{"compound": "second transition state in the aqueous cleavage of the B-O bond of BF2-OSi(OH)3 (a cluster model of borosilicate glass) by HF with HCl", "system": "3 further explicit waters, etchant at 1 mol/L, its parts already together, associative path; at this point: H transfer", "method": "ωB97M-V/SMD//B3LYP-D4", "Wiberg bond index of the B–O bond to the leaving group": 0.62, "IAO net charge q(B) of the central atom [e]": 1.09, "leaving-oxygen IAO charge [e]": -0.81}
{"compound": "intermediate in the aqueous cleavage of the B-O bond of B(OH)2-OSi(OH)3 (a cluster model of borosilicate glass) by F⁻", "system": "4 further explicit waters, etchant at 1 mol/L, associative path; at this point: adduct", "method": "ωB97M-V/SMD//B3LYP-D4", "Wiberg bond index of the B–O bond to the leaving group": 0.79, "IAO net charge q(B) of the central atom [e]": 0.94, "leaving-oxygen IAO charge [e]": -0.92, "Wiberg bond index of the newly formed B–F bond": 0.69}